DFT results

crystal, space group, system, theory, longest center-to-vertex distance in the Co coordination polyhedron [Å], strain perpendicular to the (010) plane [%]
TiTaCo2Si2, "Amm2, No. 38", "(010) biaxial strain, ε = -2.4%", r2SCAN, 2.891, 3.861